Computed values

PBEsol on HSE06 geometries run on A-lanthanum(III) oxide, oxygen vacancy defect (Vac_O), charge -2, spin 1, on the O site with 4 La at a mean 2.39 Å, about C3v symmetry, nucleus: La with 6 O at 2.37 to 2.85 Å, 3.75 Å from the atom with the most spin, mean of 3 alike (remark: hardly checked against measurements for such a metal; the orbital term is left out, and may be large; the isotropic part lacks core polarization) finished: isotropic part of the ¹³⁹La hyperfine tensor = 38.8 MHz, axial component T of the ¹³⁹La A-tensor (A∥ = a_iso + 2T) = -6.09 MHz